First-principles data

1. interstitial O₂ in low-density a-InGaZnO₄ (5.53 g/cm³), site next to a void, relaxing at q = 0 to triplet O₂ with no O–metal bonds: HISS (remark: a learned potential made the glass; not checked against measurements, and a related check on crystals missed; one site in one model) effective correlation energy U -0.68 eV